DFT results

Crystal; Symmetry; Method; Result
Mg3Rh2Cu3; Pmmm; r2SCAN meta-GGA; "average Bader volume per Mg atom 5.3 Å3; average Bader volume per Rh atom 23.9 Å3; average Bader volume per Cu atom 16.1 Å3"
MnAl; P4/nmm; r2SCAN meta-GGA; "unscreened free-electron (Drude) plasma energy 4.08 eV; lowest-energy plasmon 17.27 eV; plasmonic figure of merit −ε′/ε″ at 633 nm 0.27; αs (opaque sample) 39 %; visible transmittance T_vis at a film thickness of 10 nm 28 %; mean interband ε″ (800–2500 nm) 49"